Calculated properties

With rVV10, we obtain for Nb incorporated on the Zr sublattice (Nb(Zr)) in Y4ZrSi3 (P-31m) (1 in 4) (remark: doubtful: it includes the strain energy of another functional's geometry) a substitution energy of 0.51 eV.
With EV93, we obtain for the (11-20) surface of GeHfO3 (R3m) (11.5 Å film) an EA of 2.53 eV.
Calculations on Na substituting for Si (6-fold site) in Pt2Si3 (P63/mmc) (1 in 18) with PET-MAD-S 1.6 (machine-learned potential) yield a substitution energy of -0.16 eV.
Calculations on Ni incorporated on the Ir sublattice (Ni(Ir)) in LiSr3IrO6 (R-3c) (1 in 4) with HSE (remark: doubtful) yield a total magnetic moment per cell of 2.999 μ_B and a largest local magnetic moment (spin contribution) of 1.441 μ_B.
With r²SCAN, we obtain for O incorporated on the N sublattice (O(N)) in Zr4N (Pm-3m) (1 in 8) a near-Fermi-level density of states (DOS, window half-width ≈ 0.4 eV) of 0.801 states/eV per atom.
Calculations on In substituting for Pb (site 1 of 2) in Pb2ZrNbO6 (R3m) (1 in 8) with HSE yield a substitution energy of -1.19 eV.
In the lab, OsSbTe (P21/c) shows a density of 10.96 g/cm³ (arsenopyrite type, 298 K, X-ray density). Calculations on OsSbTe (P21/c) with HSE yield a lattice constant a of 6.606 Å, a lattice parameter b of 6.524 Å, a cell parameter along the c axis of 6.677 Å, a D_calc of 11.08 g/cm3, an average distance from each atom to its closest neighbor of 2.616 Å and an angle between the a and c axes of the conventional cell of 113.7 deg.
As measured, TiAl2 (I41/amd) has a = 3.976, c = 24.36 Å (HfGa2 type). With r²SCAN, we obtain for r-TiAl2 a lattice constant a of 3.950 Å and a cell parameter along the c axis of 24.16 Å.
Calculations on the Nb3WCN3 (11-20) surface (P3m1) (7.3 Å film) with r2SCAN+D3(BJ)-ATM yield a surface energy σ of 3.58 J m⁻².
Calculations on Pt substituting for Al in RuAl2 (Fddd) (1 in 16) with HSE yield a theoretical highest occupied to lowest unoccupied eigenvalue gap of 0.000 eV.
Calculations on Pb incorporated on the Bi sublattice (Pb(Bi)) in GeBiTe3 (P-31m) (1 in 6) with rVV10 (remark: doubtful) yield a substitution energy of -0.01 eV.
With BEEF-vdW, we obtain for Ba7Al10 (R-3m) a near-Fermi-level density of states (DOS, window half-width ≈ 0.4 eV) of 0.492 states/eV per atom.